crystal; space group; method; net magnetic moment μ [μB/atom]
Al20Ti2La; Fd-3m, no. 227; r²SCAN0; 0.00
PtCe; Cmcm, no. 63; PBE+D3; 0.24